{"compound": "substitutional N on the O site near the interface of SiO₂ on the polar faces of GaN", "system": "GaN(0001)/a-SiO₂, Ga face, interface 1, 1.3 Å into a-SiO₂, site coordinated by 1 Ga + 1 Si", "method": "HSE", "remark": "one site in one model; this method missed its lab check", "effective correlation energy U (charge 0) [eV]": 1.08}
{"compound": "amorphous InZnO_x (In/Zn = 1/2)", "system": "O atom (bonded to 4 Zn; 3.03 Å from the defect) at two interstitial H from a split H2 (charge 0; as one H on metal and a hydroxyl; the metals nearest to either H are Zn at 1.6 Å, Zn at 2.4 Å, Zn at 2.4 Å, Zn at 2.5 Å and In at 2.6 Å)", "method": "LAK on r²SCAN geometries", "remark": "such values missed their lab check; a learned potential made the glass", "quadrupole coupling C_Q of ¹⁷O [MHz]": 2.10}
{"compound": "single Pb atom on suspended single-layer 1T-SnS₂ with one V_S in the top face", "system": "adsorbed from above, 47-atom sheet supercell", "method": "r²SCAN+rVV10", "highest filled level relative to the vacuum (on the atom's side) [eV]": -5.73, "lowest empty level relative to the vacuum (on the atom's side) [eV]": -4.82}
{"compound": "ZrSiO4", "space_group": "I41/amd", "system": "La on Zr's site next to a vacancy of O, charge -2, spin 1/2, about Cs symmetry, nucleus: O with 1 Si at 1.62 Å, 1 Zr at 2.10 Å and 1 La at 2.47 Å, 5.19 Å from the atom with the most spin, mean of 2 alike", "method": "HSE", "principal ¹⁷O hyperfine value (smallest in size) [MHz]": -5.11, "principal ¹⁷O hyperfine value (middle in size) [MHz]": -5.22, "principal ¹⁷O hyperfine value (largest in size) [MHz]": -9.10, "core-polarization part of the isotropic ¹⁷O hyperfine coupling [MHz]": 0.85}
{"compound": "polar orthorhombic (Pca21) HfO2 with Ce on 12.5% of the cation sites", "system": "(111) film at 0% biaxial strain, one quasi-random Hf28Ce4O64 cell, uniform polarization reversal with the polar and spacer layers swapping roles", "method": "r²SCAN", "remark": "the same calculation in r2SCAN+rVV10 missed its lab check; another path to the same state is lower; real films switch at far lower fields", "intrinsic coercive field from the path's steepest slope (forward) [MV/cm]": 11.8, "intrinsic coercive field from the path's steepest slope (backward) [MV/cm]": 11.4}
{"compound": "HfZrO₄", "space_group": "Pc, #7", "system": "gold substitutional on hafnium (Au_Hf), total spin moment of 0 μB in the -1 charge state and 1 μB in the -2 charge state", "method": "HISS", "remark": "such barriers missed their lab check, and real ones can be far lower", "classical capture barrier from the configuration-coordinate curves (electron capture at charge -1) [eV]": 0.38, "Marcus capture barrier (electron capture at charge -1) [eV]": 0.39}
{"compound": "thermal ALD of TaSi2 on Si-terminated TaSi2(10-12) from TaH3Cp2, then SiH2I2", "system": "doses: 10 Pa for 2 s then 100 Pa for 10 s, with 5 s purges", "method": "a mean-field microkinetic model on optB88-vdW//rev-vdW-DF2 (worse than guessing on published processes)", "remark": "this model missed its lab check; the model has no sink for the precursor's carbon, so any that stays limits growth; saturation is unsure, as dense layers rebuild the surface; no growth of TaSi2, with solid SiC favoured; that may be false, as this functional puts deposition too far uphill", "net Si growth per cycle (100 °C) [atoms/nm²]": 0.00, "net Ta growth per cycle (100 °C) [atoms/nm²]": 0.00, "net Si growth per cycle (200 °C) [atoms/nm²]": 0.00, "net Ta growth per cycle (200 °C) [atoms/nm²]": 0.00, "net Si growth per cycle (300 °C) [atoms/nm²]": 0.00, "net Ta growth per cycle (300 °C) [atoms/nm²]": 0.00}
{"compound": "amorphous GaZnO_x (Ga/Zn = 5/1)", "system": "Ga atom (bonded to 5 O; 3.61 Å from the defect) at an O vacancy (charge +2; the missing O was bonded to 2 Ga and 2 Zn; nearest metals Ga at 2.2 Å, Ga at 2.4 Å, Zn at 2.5 Å, Zn at 2.8 Å and Ga at 3.4 Å)", "method": "LAK on r²SCAN geometries", "remark": "such values missed their lab check; a learned potential made the glass", "quadrupole coupling C_Q of ⁷¹Ga [MHz]": 18.6}